DFT results

InIr₂Y₂ (Immm, no. 71)
functional: DFT-HSE06
lowest zone-centre optic mode frequency (negative when imaginary): 81.88 1/cm

HgCu₂Zr (Fm3̄m, no. 225), on the lattice of ZrCu2Zn
functional: DFT-HSE06
D(E) averaged from about 0.2 eV below to about 0.2 eV above E_F: 0.245 states/eV per atom
mean magnitude of the group velocity on the Fermi surface: 7.087 10⁵ m/s